| Crystal | Symmetry | Functional | Remark | Magnetic moment per atom [μB per atom] |
|---|---|---|---|---|
| NaCaBi | Pnma | PBE | - | 0.00 |
| ZnMn4O5 | I-4 | PBE+U | - | 0.00 |
| SrAlPbH | P-3m1 | r2SCANh | - | 0.00 |
| SrCaAg2P2 | P63/mmc | HSE06 | - | 0.00 |
| PbAu2SeS | P212121 | r2SCAN+rVV10 | - | 0.00 |
| Sr2CaWO6 | P21/c | HSE06 | - | 0.00 |
| LiBaInAs2 | I-4m2 | r²SCAN | - | 0.00 |
| NaBa11Nd6Zn36 | Imm2 | PBEsol | 4f moments left out | 0.00 |
| spinel titanium disulfide | - | r2SCAN+rVV10 | - | 0.00 |
| KNaCdTe2 | C2/m | PBE | - | 0.00 |
| MnVWO6 | P42nm | r2SCAN+U | the magnetic order is undecided | 0.67 |
| BaGa2Te4 | P4/nbm | r2SCAN+rVV10 | - | 0.00 |